an unsupported (001) nanosheet comprising 6 cationic layers of m-HfO2 (P21/c) (at -3% biaxial strain, bare) was studied in r²SCAN+rVV10 (remark: the same calculation in HSE06 missed its lab check; the k-mesh can miss a band edge), where its bulk-referenced ionization potential (average of the two surfaces) equals 8.09 eV.

Within r²SCAN+rVV10, an unsupported (-111) nanosheet comprising 2 cationic layers of m-Hf0.5Zr0.5O2 (P21/c) (Hf and Zr in alternate planes, in-plane lattice relaxed, with areas as cut, bare) (remark: not checked against measurements; the k-mesh can miss a band edge) is found to have an ionization energy of the surface with the higher vacuum level of 7.28 eV, a depth of the valence band maximum below the lower of the two surface vacuum levels of 7.16 eV, an EA (higher-vacuum-level surface) of 2.67 eV, an electron affinity of the surface with the lower vacuum level of 2.54 eV and a computed E_g (counting any surface states) of 4.6 eV.

an isolated slab with 8 metal-atom layers built from bulk P42/nmc ZrO2 in the (110) orientation (indexed on a 3.6 × 3.6 × 5.2 Å cell, with 2 H2O taken up on each face per 26 Å² cell) was studied in HSE06 on r²SCAN+rVV10 geometries (remark: not checked against measurements; sensitive to the arrangement of H; the k-mesh can miss a band edge), where its mean IE of the two faces equals 6.73 eV, its electron affinity χ (two-surface average) equals 0.99 eV and its computed E_g (counting any surface states) equals 5.7 eV.